Computed values

Crystal, System, Functional, Remark, Result
"Ru (0001), bare", "reaction HfCpCl3 → Hf(C5H5)Cl2* + Cl* (HfCpCl3 = trichloro(cyclopentadienyl)hafnium) at a full inhibitor layer of acetylacetone (enol) (bound by Hacac → C5H7O2* + ½ H2; 2.5 per nm²), 1.57 nm² cell", r2SCAN+rVV10, "the inhibitors move aside, over an unknown barrier", QTAIM charge of the reacting Hf atom at the transition state 2.20 e; QTAIM charge of the reacting Cl atom at the transition state -0.60 e
clean m-HfO2(-111), "etch step CF4(g) → CF3 (on 1 O) + F (on 1 Hf) (CF4 breaking its C-F bond), 1.31 nm² cell", r2SCAN+rVV10, -, Bader atomic charge of the reacting hafnium atom in the transition-state structure 2.76 e; Bader atomic charge of the reacting oxygen atom in the transition-state structure -1.16 e; Bader atomic charge of the reacting carbon atom in the transition-state structure 2.39 e; Bader atomic charge of the reacting fluorine atom in the transition-state structure -0.63 e